{"compound": "HgMgSe2", "space_group": "Pmc21", "system": "+1.2% biaxial strain in the (001) plane", "method": "PBEsol", "remark": "without LO-TO splitting", "top zone-centre optical mode [cm⁻¹]": 271}
{"compound": "Mg5Cu3", "space_group": "Cmmm", "system": "with the lattice vectors of Mg5Au3", "method": "HSE06", "calculated bandgap [eV]": 0.00}
{"compound": "Sr2SnO2SeS", "space_group": "Cm", "system": "-1% isotropic strain within the (100) plane", "method": "r2SCAN", "cell parameter a [Å]": 12.21, "lattice constant b [Å]": 3.852, "lattice constant c [Å]": 7.100, "volumetric mass density [g/cm³]": 5.056, "nearest-neighbor distance averaged over all atoms [Å]": 2.315, "shortest Sn–neighbor distance in the first coordination shell [Å]": 1.985}
{"compound": "VRuIrGa", "space_group": "F-43m", "system": "pressure: 1.5 GPa", "method": "PBEsol", "volume [Å3/atom]": 13.3}